DFT results

DFT (r2SCAN) run on L12 LuPd3 finished: theoretical density = 12.36 g/cm³, energy above the convex hull of competing phases = -156 meV/atom, cohesive energy = 5.08 eV atom⁻¹, DOS at E_F = 0.50 per eV per atom
DFT (r2SCAN) run on lithium scandium silicide LiScSi2 (Pnma) finished: shear modulus = 45 GPa, modulus of elasticity in tension = 111 GPa
r2SCAN+U run on MnAsO4·H2O (C2/c) finished: enthalpy of formation = -1.52 eV atom⁻¹
r2SCAN+rVV10 run on intermetallic CaIrSn (P4/nmm) finished: enthalpy of formation = -0.61 eV atom⁻¹
hybrid DFT (HSE06) run on ordered Ga0.75Al0.25N (Pm) finished: lattice thermal conductivity (LTC) along the highest-LTC direction, HSE06-BTE, 300 K = 167.63 W/mK
derived from AMSET without the carriers' screening of phonons (r2SCAN's bands fitted to HSE06's, with spin-orbit coupling), and from the phonons' Boltzmann equation (r2SCAN+rVV10) run on barium silver phosphide BaAgP (P63/mmc) finished: dimensionless figure of merit at 600 K, optimised over electron concentration, with the phonon thermal conductivity scaled from 300 K = 0.357
DFT (r2SCAN) run on Er2Pd3In (P-3m1) finished: theoretical density = 10.97 g/cm³, energy above the convex hull of competing phases = 32 meV/atom, DOS at E_F = 0.47 per eV per atom
r2SCAN+D4 run on SeTeW (P-3m1) finished: shear modulus = 33 GPa, modulus of elasticity in tension = 79 GPa